Sc2SbAsSe3Te3, sheet / DFT (PBEsol) (remark: doubtful) / IP 5.1 eV
MoSSe, atomically thin sheet, +0.5% in-plane uniaxial strain perpendicular to the shortest lattice vector / DFT (PBEsol) (remark: doubtful) / IP 6.1 eV
HfSeS, sheet / HSE06@PBE / IP 6.1 eV
GeSe, atomically thin sheet, -1.6% in-plane uniaxial strain perpendicular to the shortest lattice vector / HSE06@PBE (remark: doubtful) / IP 6.5 eV